First-principles data

1. tetragonal ZnPt2ScBa in I-4m2, #119: DFT-r2SCAN E_form -0.91 eV per atom
2. tetragonal AgNi3Hf2 in P4mm, #99: DFT-r2SCAN average interband ε₂ between 800 and 2500 nm 19
3. monoclinic UAlPb2S6 in P21/c, #14: DFT-r2SCAN E_form -1.09 eV per atom
4. triclinic NbTiO4 in P-1, #2: r2SCAN+U C11 279 GPa, C12 159 GPa, C13 162 GPa, C22 311 GPa, C23 128 GPa, C33 290 GPa
5. orthorhombic ZnAg5La6 in Immm, #71: DFT-r2SCAN calculated band gap 0.00 eV
6. orthorhombic Mo7Ta in Immm, #71: DFT-r2SCAN shear modulus 121 GPa, Young's modulus E 314 GPa, Poisson's ratio σ 0.30, mass per unit volume 11.1 g/cm3, modulus of hydrostatic compression 265 GPa, universal anisotropy index A^U 0.27
7. monoclinic V3K2Br8 in C2/m, #12: r2SCAN+U+rVV10 shifted to the HSE06 gap refractive index in the long-wavelength limit 1.79, ion-clamped dielectric constant 3.20, real refractive index (589 nm) 1.82, Δn(λ → ∞) 0.021, birefringence at 589 nm 0.025, Abbe number 34
8. GaZr3N2 in P63/mmc: DFT-r2SCAN average interband ε₂ between 800 and 2500 nm 41
9. cubic GaAgRb2F6 in Fm-3m, #225: DFT-r2SCAN r²SCAN bandgap excluding SOC 3.05 eV
10. orthorhombic Ni3FeP2 in Ibam, #72: DFT-r2SCAN imaginary part of the interband dielectric function at 3 eV 13, imaginary part of the interband dielectric function at 5 eV 7.3
11. tetragonal AgAcF4 in P4/mmm, #123: DFT-r2SCAN distance to the convex hull 84 meV/atom, E_coh per atom 5.01 eV per atom, mass per unit volume 6.71 g/cm3, formation enthalpy with spin-orbit coupling -3.348 eV per atom
12. orthorhombic Ga6ZnMg5 in Immm, #71: DFT-r2SCAN colour parameter L* 91, CIELAB a* 0.00, colour coordinate b* 0.00, colour coordinate C* (CIELAB) 0.00
13. C20H18S2 in Cmc21: r2SCAN+rVV10 E_form 0.00 eV per atom
14. monoclinic WBi3O7 in C2, #5: DFT-HSE06 calculated minimum direct energy gap 1.60 eV
15. tetragonal Sn2Cu4Ca in I4/mcm, #140: DFT-r2SCAN volume 17.8 Å³/atom
16. Sr3Co2TaO9 in C2: r2SCAN+U distance to the convex hull 34 meV/atom, mass per unit volume 6.45 g/cm3, formation enthalpy with spin-orbit coupling -2.527 eV per atom